Computed values

| formula | case | theory | remark | barrier to interstitial diffusion of C along [-101] [eV] | barrier to interstitial diffusion of C along [1-21] [eV] |
|---|---|---|---|---|---|
| C migration along the Ti-terminated Cu(111)/TiN(111) coincidence interface | matched at 4:3 surface cells, rotated by 30°, TiN strained by -2.4% and -2.4% | RPBE | the same calculation in r2SCAN missed its lab check; an idealized interface | 0.84 | 0.84 |